DFT results

With r2SCAN+rVV10, we obtain for Ba2RhPt (R3m, rhombohedral) a number of 5p electrons per barium atom in filled states of 6.0, an occupied Ba 5p band centre relative to EF of -13.79 eV, a number of 4d electrons per rhodium atom in filled states of 8.7, an occupied Rh 4d band centre relative to EF of -1.86 eV, a number of 5d electrons per platinum atom in filled states of 9.2 and an occupied Pt 5d band centre relative to EF of -3.12 eV.
Calculations on Ba3GdScS6 (R-3c) with r2SCAN+rVV10 yield a number of 3p electrons per sulfur atom in filled states of 5.1 and an occupied S 3p band center relative to the valence band maximum of -1.49 eV.